Computed values

When an In_{Al} center in alpha-Al2O3 (R-3c, rhombohedral) (μ_tot(q = +1) = 1 μB, μ_tot(q = 0) = 0 μB) is calculated with HSE06 hybrid DFT, the (+/0) CTL above the VBM is 0.26 eV and the (+/0) CTL below the CBM is 7.85 eV.

When an extra Zr atom in hydrogenated amorphous silicon carbonitride (SiCN:H) with 39% H (mean over cells' lowest sites) is calculated with PBEsol on r2SCAN geometries (remark: not checked against measurements; the glass is a bond-switching model; inside a band), the (3+/2+) CTL above the VBM is -0.61 eV.

When a Pd_{i} center in hafnium zirconium oxide HfZrO4 (P21, monoclinic) (ordered alloy) is calculated with r2SCAN with HSE06 band edges (remark: a lower state may be missing; less sure for a partly filled d or f shell; the host's gap may be too narrow), the (2+/+) CTL above the VBM is 2.53 eV, the (2+/+) CTL below the CBM is 3.18 eV, the (+/0) CTL above the VBM is 2.78 eV, the (+/0) CTL below the CBM is 2.93 eV, the (0/2-) CTL above the VBM is 4.37 eV and the (0/2-) CTL below the CBM is 1.34 eV.

When an extra Co atom in amorphous SiO2 with one OH group to six Si (mean over cells' lowest sites) is calculated with PBEsol on r2SCAN geometries (remark: not checked against measurements; the glass is a bond-switching model), the (2+/+) CTL above the VBM is 1.82 eV, the (+/0) CTL above the VBM is 3.01 eV and the (0/-) CTL above the VBM is 3.92 eV.

When Si_{i}-Sb_{Si} in diamond cubic Si (μ_tot(q = 0) = 1 μB, μ_tot(q = -1) = 0 μB) is calculated with DD-r2SCAN (remark: it has rearranged away from the named sites), the (0/-) CTL above the VBM is 0.81 eV and the (0/-) CTL below the CBM is 0.34 eV.

When a Ce_{Ga} center in 3C-GaP is calculated with r2SCAN with HSE06 band edges (remark: less sure for a partly filled d or f shell; not checked against measurements), the (+/0) CTL above the VBM is 0.55 eV and the (+/0) CTL below the CBM is 1.71 eV.

We ran r2SCAN+rVV10 with HSE06 band edges on interstitial F in GaAlSb2 (P-4m2) (an ordered alloy) (remark: a charge may not be stable; a lower state may be missing; spin-orbit coupling matters here, and is left out) and found that its (+/-) CTL above the VBM is 0.07 eV and its (+/-) CTL below the CBM is 1.02 eV.

When interstitial Ta in monoclinic ZrO2 (P21/c) is calculated with HSE06 hybrid DFT (remark: a lower state may be missing; spin-orbit coupling matters here, and is left out; less sure for a partly filled d or f shell; the host's gap may be too narrow; this method missed its lab check), the (+/0) CTL above the VBM is 4.40 eV, the (+/0) CTL below the CBM is 0.89 eV, the (0/-) CTL above the VBM is 4.72 eV and the (0/-) CTL below the CBM is 0.57 eV.

When an O_{i} center in A-La2O3 (N↑ − N↓ equivalent to 0 μB at q = 0 and 1 μB at q = -1, higher-lying local minimum at q = -1) is calculated with r2SCAN meta-GGA (remark: one charge is never the lowest (negative U); depends on the cell's size; the host itself traps this carrier about as well; this method missed its lab check), the (0/-) CTL above the VBM is 4.18 eV and the (0/-) CTL below the CBM is 0.05 eV.

We ran HSE06 hybrid DFT on Zn_Se in free-standing monolayer 2H-WSe2 (remark: such values missed their lab check) and found that its (+/0) CTL above the VBM is 0.24 eV, its (+/0) CTL below the CBM is 1.84 eV, its vacuum-aligned ε(+1/0) is -5.24 eV, its (0/-) CTL above the VBM is 1.49 eV, its (0/-) CTL below the CBM is 0.58 eV and its vacuum-aligned ε(0/-1) is -3.98 eV.

When Na on Si's site in HfSiO4 (I41/amd) is calculated with HSE06 hybrid DFT (remark: the host's gap may be too narrow), the (+/0) CTL above the VBM is 1.78 eV, the (+/0) CTL below the CBM is 5.46 eV, the (0/3-) CTL above the VBM is 2.64 eV and the (0/3-) CTL below the CBM is 4.60 eV.

We ran r2SCAN meta-GGA on F_{i}-Mn_{Ga} in wurtzite GaN (minimum-energy configuration at every charge state) (remark: not checked against measurements) and found that its (+/0) CTL above the VBM is 0.43 eV, its pressure coefficient of ε(+1/0) − EV is 4 meV/GPa and its linear pressure coefficient of E_CBM − ε(+1/0) is 32 meV/GPa.

We ran DD-r2SCAN on Li_{i}-Sn_{Hf} in m-HfO2 (N↑ − N↓ equivalent to 1 μB at q = 0 and 0 μB at q = -1, higher-lying local minimum at q = 0) (remark: one charge is never the lowest (negative U)) and found that its (0/-) CTL above the VBM is 4.55 eV and its (0/-) CTL below the CBM is 2.03 eV.

We ran DD-r2SCAN on an Al_{Si} center in zircon (ZrSiO4) (μ_tot(q = 0) = 1 μB, μ_tot(q = -1) = 0 μB) (remark: the same atoms are lower as another defect) and found that its (0/-) CTL above the VBM is 1.34 eV and its (0/-) CTL below the CBM is 6.34 eV.

When Sb on Zn's site in Zn4SeS3 (P-43m) (an ordered alloy) is calculated with DD-RSH-CAM (remark: a charge may not be stable), the (3+/2+) CTL above the VBM is 0.56 eV, the (3+/2+) CTL below the CBM is 3.15 eV, the (2+/+) CTL above the VBM is 0.77 eV and the (2+/+) CTL below the CBM is 2.94 eV.

We ran PBEsol on r2SCAN geometries on Ni_i in amorphous Y2O3 (averaged over the lowest-energy site in each cell) (remark: not checked against measurements; a learned potential made the glass; an electronic state is unsure) and found that its (3+/2+) CTL above the VBM is 0.24 eV and its (2+/+) CTL above the VBM is 1.40 eV.

We ran DD-RSH-CAM on an As_{Cd} center in magnesium cadmium telluride Mg3CdTe4 (P-43m, cubic) (ordered alloy) (remark: spin-orbit coupling matters here, and is left out) and found that its (+/0) CTL above the VBM is 1.89 eV, its (+/0) CTL below the CBM is 1.46 eV, its (0/-) CTL above the VBM is 2.31 eV and its (0/-) CTL below the CBM is 1.05 eV.

We ran r2SCAN+rVV10 with HSE06 band edges on a Pt_{i} center in magnesium zinc selenide MgZnSe2 (P-4m2, tetragonal) (ordered alloy) (remark: a lower state may be missing; spin-orbit coupling matters here, and is left out; less sure for a partly filled d or f shell; a charge may not be stable; the host's gap may be too narrow) and found that its (2+/+) CTL above the VBM is 0.42 eV, its (2+/+) CTL below the CBM is 2.52 eV, its (+/0) CTL above the VBM is 0.67 eV and its (+/0) CTL below the CBM is 2.28 eV.

When H_{i}-B_{Be} in wurtzite BeO (P63mc, hexagonal) (minimum-energy configuration at every charge state) is calculated with DD-r2SCAN (remark: the pair may not be bound; not checked against measurements), the (2+/0) CTL above the VBM is 5.72 eV, the pressure coefficient of ε(+2/0) − EV is 3 meV/GPa and the linear pressure coefficient of E_CBM − ε(+2/0) is 48 meV/GPa.

We ran r2SCAN meta-GGA on Sc_{Al}-Sc_{Al} in wurtzite AlN (minimum-energy configuration at every charge state) (remark: its two charges lie on unlike sites or axes; not checked against measurements) and found that its (0/-) CTL above the VBM is 4.61 eV, its pressure coefficient of ε(0/-1) − EV is 16 meV/GPa and its linear pressure coefficient of E_CBM − ε(0/-1) is 26 meV/GPa.

When an Ag_{Ga} center in CuAu-type InGaAs2 (ordered phase of the alloy, minimum-energy defect configuration at each q) is calculated with HSE06 hybrid DFT (remark: not checked against measurements), the (-/2-) CTL above the VBM is 0.48 eV, the pressure coefficient of ε(-1/-2) − EV is 14 meV/GPa and the linear pressure coefficient of E_CBM − ε(-1/-2) is 90 meV/GPa.

When one excess Ti atom in hydrogenated a-SiCN at 21 at.% H (averaged over the lowest-energy site in each cell) is calculated with DD-PBE0 on r2SCAN geometries (remark: not checked against measurements; the glass is a bond-switching model; the guest binds to a flaw of the glass in some cells), the (4+/2+) CTL above the VBM is 0.18 eV, the (2+/+) CTL above the VBM is 1.60 eV and the (+/0) CTL above the VBM is 1.68 eV.

When H_{i}-Al_{Si} in low quartz (SiO2) (μ_tot(q = +1) = 1 μB, μ_tot(q = 0) = 0 μB) is calculated with HISS (remark: this method missed its lab check), the (+/0) CTL above the VBM is 0.70 eV and the (+/0) CTL below the CBM is 8.27 eV.

When a Ta_{i} center in Al7BN8 (Cm, monoclinic) (ordered alloy) is calculated with DD-RSH-CAM (remark: a lower state may be missing; spin-orbit coupling matters here, and is left out; less sure for a partly filled d or f shell; the carriers may be the host's own; a charge may not be stable; this method missed its lab check), the (-/2-) CTL above the VBM is 5.54 eV and the (-/2-) CTL below the CBM is 0.35 eV.